Simulation summary

| Formula | Case | Method | Remark | Shortest bond from adsorbate S to surface Ru [Å] |
|---|---|---|---|---|
| thiophene adsorbed on bare Ru(0001) | coverage 0.99 per nm², intact | vdW-DF2 | at best metastable, as a reacted form is lower in r2SCAN+rVV10 | 2.45 |